First-principles data

Formula & Space group & Case & Theory & Result \\
\hline
ScWN$_{3}$ & P2$_{1}$/m, monoclinic & p-type transport & HSE06 + SOC & maximum power factor per unit relaxation time (PF/τ) at room temperature 14 ×10¹⁰ W/(m K² s); maximum power factor per unit relaxation time (PF/τ) at 600 K 31 ×10¹⁰ W/(m K² s); maximum power factor per unit relaxation time (PF/τ) at 900 K 46 ×10¹⁰ W/(m K² s) \\
dolomite CaMg(CO3)2 & R-3 & at 600 K & r2SCAN meta-GGA & median MFP of heat-carrying phonons 7.6 nm; median group velocity of heat-carrying phonons 3.8 km/s; median relaxation time τ of the heat carriers 1.7 ps \\